DFT results

When a neutral native Co interstitial in Sc<sub>3</sub>CoAl<sub>5</sub> (No. 38) (36-atom cell) is calculated with PBEsol, the density of states within about 0.4 eV of the Fermi energy is 0.549 states/eV per atom.
When the (110) face of TiVO<sub>4</sub> (No. 26) (10.4 Å film) is calculated with SevenNet-0 (machine-learned potential), the surface energy is 0.42 J m⁻².
When NbMoAl<sub>2</sub> (No. 99) is calculated with HISS, the B<sub>0</sub> is 165 GPa.
When a neutral H interstitial in SrFeO<sub>2</sub>Cl (No. 12) (30-atom cell) is calculated with LDA+U (remark: not the ground state), the theoretical maximum bandgap in the neighbourhood of the Fermi energy is 0.851 eV and the theoretical gap between the highest occupied and lowest unoccupied levels is 0.263 eV.
When Hf<sub>6</sub>CoPt (No. 200) is calculated with BEEF-vdW, the density of states within about 0.4 eV of the Fermi energy is 1.241 states/eV per atom and the excess enthalpy over a mechanical mixture of Pm-3n Hf<sub>3</sub>Pt and Pm-3n Hf<sub>3</sub>Co is 3.818 meV atom⁻¹.
We ran LDA on the (10-10) surface of YAgAl4Ge2 (R-3m) (4.9 Å film) (remark: doubtful: it includes the strain energy of another functional's geometry) and found that its surface energy is 1.34 J m⁻².
We ran PBEsol on the (10-11) surface of LiSnAs (R-3m) (14.4 Å film) and found that its IP is 3.73 eV.
We ran LDA on a neutral Bi antisite on the S site in a sheet of Bi<sub>2</sub>S<sub>2</sub>Se (35-atom cell) (remark: doubtful) and found that its M<sub>tot</sub> per cell is 0.290 μB and its largest local spin magnetic moment μ<sub>spin</sub> is 0.037 μB.
We ran HSE06 on the (100) face of Mg<sub>2</sub>PtPd<sub>3</sub> (No. 65) (8.0 Å film) (remark: doubtful: it includes the strain energy of another functional's geometry) and found that its surface energy is 1.48 J m⁻².
We ran r2SCAN on a neutral Ga monovacancy (site 2 of 2) in Mg<sub>3</sub>Ga (No. 166) (32-atom cell) and found that its average outward movement of the atoms coordinating the defect site is 0.007 Å and its maximum host-atom displacement is 0.090 Å.
When a neutral Ga antisite on the Sc site (13-fold site) in Sc<sub>6</sub>NiGa<sub>2</sub> (No. 189) (27-atom cell) is calculated with r2SCAN, the average outward movement of the atoms coordinating the defect site is -0.016 Å and the maximum host-atom displacement is 0.119 Å.
When the (010) face of NbW<sub>3</sub>Mo (No. 42) (6.7 Å film) is calculated with rev-vdW-DF2, the density of states within about 0.2 eV of the Fermi energy is 0.986 states/eV per atom.
When B5SbAs4 (R3m) is calculated with HSE06, the theoretical maximum bandgap in the neighbourhood of the Fermi energy is 1.282 eV and the theoretical gap between the highest occupied and lowest unoccupied levels is 1.282 eV.
When Co substituting for Ru in Ta2RuPt (I4/mmm) (1 in 8) is calculated with r2SCAN, the density of states within about 0.4 eV of the Fermi energy is 0.697 states/eV per atom.
We ran PBEsol on the (100) surface of CdHgS2 (P-4m2) (10.4 Å film) and found that its surface energy is 0.34 J m⁻².
We ran LDA on Ca<sub>2</sub>Ni<sub>4</sub>AlSi<sub>3</sub> (No. 21) and found that its density of states within about 0.4 eV of the Fermi energy is 0.624 states/eV per atom.